Simulation summary

- NbVTc2 (space group Fm-3m): r2SCAN net spin moment 0.00 μB/atom